At the DFT (LDA) level, HfVTiO6 in P3m1 shows a density ρ of 7.463 g cm⁻³, a ⟨dNN⟩ of 2.018 Å, a unit-cell edge length a of 3.418 Å, a lattice parameter c of 8.210 Å and an average distance from the V site to its 8 nearest neighbors of 2.036 Å.
At the PBE+U level, SrCr2B2O7 in C2 shows a maximum local spin moment of 2.850 μ_B.
At the DFT (PBE) level, LiIn2 in P-3m1 shows a volume of 23 Å³/atom.
According to DFT (LDA), BeSnCTe in R3m has a computed bandgap energy of 0.0 eV.